In-Ga-O in the amorphous phase (In:Ga at. ratio 1:5), O atom (bonded to 3 Ga at 1.83 to 1.93 Å), defect-free, quenched sample 2 / HSE06 on r2SCAN geometries (remark: such values missed their lab check; a learned potential made the glass) / ¹⁷O C_Q: 5.31 MHz
amorphous InGaZnO4, O atom (bonded to 1 In and 2 Ga; 3.87 Å from the defect) at interstitial H (charge -1; as a hydroxyl; nearest metals Ga at 2.4 Å, Ga at 2.6 Å, Zn at 2.9 Å, In at 2.9 Å and Zn at 3.0 Å) / HSE06 on r2SCAN geometries (remark: such values missed their lab check; a learned potential made the glass; it may ionize in a larger cell; metals trap two of the electrons, and in HSE06 such forms are almost never as stable as charge +1; includes a lasting rearrangement of the glass) / ¹⁷O C_Q: 5.52 MHz
amorphous In-Zn oxide (In:Zn = 1:1), O atom (bonded to 3 In and 1 Zn; to 2 In and 1 Zn without the defect; 3.62 Å from the defect) at interstitial H (charge -1; as a hydroxyl; nearest metals In at 2.6 Å, In at 2.6 Å, Zn at 2.7 Å, In at 2.7 Å and Zn at 2.7 Å) / HSE06 on r2SCAN geometries (remark: such values missed their lab check; a learned potential made the glass; the structure isn't a minimum in HSE06; it may ionize in a larger cell; metals trap two of the electrons, and in HSE06 such forms are almost never as stable as charge +1; includes a lasting rearrangement of the glass; the sign means little, as η is near 1) / ¹⁷O C_Q: 2.82 MHz
amorphous multicomponent oxide with In, Ga and Zn cations in a mole ratio of 1:3:2, O atom (bonded to 2 Ga and 1 Zn; 3.72 Å from the defect) at interstitial H (charge -1; as a hydroxyl; nearest metals Ga at 2.4 Å, Zn at 2.6 Å, In at 3.0 Å, Ga at 3.1 Å and Zn at 3.3 Å) / LAK on r2SCAN geometries (remark: such values missed their lab check; a learned potential made the glass; metals trap two of the electrons, and in HSE06 such forms are almost never as stable as charge +1; includes a lasting rearrangement of the glass) / ¹⁷O C_Q: 3.82 MHz